Simulation summary

| Formula | Symmetry | Case | Theory | Remark | Lowest resonant phonon-scattering frequency (sharp or broad, from the scattering phase shifts) [THz] |
|---|---|---|---|---|---|
| beta-Ga2O3 | C2/m | Ni_Ga center, q = +1 defect at the Ga(oct) position | PBEsol (partly with r2SCAN force constants) + T-matrix | not checked against measurements; the defect's scattering is probably a little low; a charged defect's resonance can depend on the cell's size; the change in the bonds probably reaches beyond the atoms calculated | 4.9 |
| wurtzite GaN | P63mc | Si on N's site, neutral, 1 unpaired electron | r2SCAN + T-matrix | not checked against measurements; leaves out scattering by the defect's spin or reorientation; the change in the bonds probably reaches beyond the atoms calculated | 3.3 |